DFT results

GaAlAsSb (P3m1), neutral aluminum vacancy (next to 3 As and 1 Sb), supercell size: 36 atoms | r²SCAN | mean outward shift of the defect site's first shell of neighbours -0.477 Å | largest shift of a host atom 1.988 Å
Rb2GeAs2 (Ibam), neutral As vacancy, 30-atom cell | r²SCAN | mean outward shift of the defect site's first shell of neighbours -0.085 Å | largest shift of a host atom 0.303 Å
Sr₂Bi₂O₂Te₃ (C2/m), neutral bismuth-on-strontium antisite defect, supercell size: 27 atoms | r²SCAN | mean outward shift of the defect site's first shell of neighbours -0.128 Å | largest shift of a host atom 0.175 Å
chromium titanium niobium nitride (CrTi₂NbN₄) (R3m), neutral nitrogen vacancy (next to 6 Ti), supercell size: 32 atoms | r²SCAN | mean outward shift of the defect site's first shell of neighbours 0.059 Å | largest shift of a host atom 0.108 Å
Ti₂TaRu₆Al₃ intermetallic (P3̄m1), neutral aluminum vacancy (site 2 of 2), supercell size: 36 atoms | r²SCAN | mean outward shift of the defect site's first shell of neighbours -0.027 Å | largest shift of a host atom 0.088 Å
cobalt hafnium zirconium silicide (Co₆Hf₂ZrSi₆) (C2/m), neutral hafnium vacancy, supercell size: 30 atoms | r²SCAN | mean outward shift of the defect site's first shell of neighbours -0.002 Å | largest shift of a host atom 0.079 Å
Al₃PAsSb (P3m1), neutral arsenic vacancy (site 2 of 2), supercell size: 48 atoms | r²SCAN | mean outward shift of the defect site's first shell of neighbours -0.386 Å | largest shift of a host atom 1.129 Å
barium aluminum germanide (BaAlGe) (P6₃/mmc), neutral germanium-on-aluminum antisite defect, supercell size: 48 atoms | r²SCAN | mean outward shift of the defect site's first shell of neighbours 0.040 Å | largest shift of a host atom 0.196 Å
scandium gallium aluminum nitride (ScGa₃Al₂N₆) (R3), neutral aluminum vacancy (site 1 of 2), supercell size: 48 atoms | r²SCAN | mean outward shift of the defect site's first shell of neighbours 0.220 Å | largest shift of a host atom 0.368 Å
WPt₉In₂ intermetallic (P4/mmm), neutral platinum vacancy (site 2 of 4), supercell size: 24 atoms | r²SCAN | mean outward shift of the defect site's first shell of neighbours -0.042 Å | largest shift of a host atom 0.169 Å
NaLi2LaBi2 (C2/m), neutral Bi vacancy, 24-atom cell | r²SCAN | mean outward shift of the defect site's first shell of neighbours 0.034 Å | largest shift of a host atom 0.139 Å
Ag7Sn (Fm-3m), neutral Ag vacancy (next to 10 Ag and 2 Sn), 32-atom cell | r²SCAN | mean outward shift of the defect site's first shell of neighbours -0.037 Å | largest shift of a host atom 0.094 Å
Pb7S3Se4 (C2/m), neutral Pb vacancy (next to 2 S and 4 Se), 28-atom cell | r²SCAN | mean outward shift of the defect site's first shell of neighbours 0.098 Å | largest shift of a host atom 0.227 Å
scandium indium gallium nitride (ScIn₂Ga₂N₅) (Cm), neutral indium-on-gallium antisite defect (site 2 of 2), supercell size: 30 atoms | r²SCAN | mean outward shift of the defect site's first shell of neighbours 0.166 Å | largest shift of a host atom 0.186 Å
MgGa₅ intermetallic (R32), neutral gallium vacancy (next to 10 Ga and 2 Mg), supercell size: 24 atoms | GGA-PBEsol | mean outward shift of the defect site's first shell of neighbours -0.058 Å | largest shift of a host atom 0.215 Å
Ba₅InAl₅ intermetallic (P6̄m2), neutral barium vacancy (5-fold site), supercell size: 33 atoms | r²SCAN | mean outward shift of the defect site's first shell of neighbours 0.155 Å | largest shift of a host atom 0.484 Å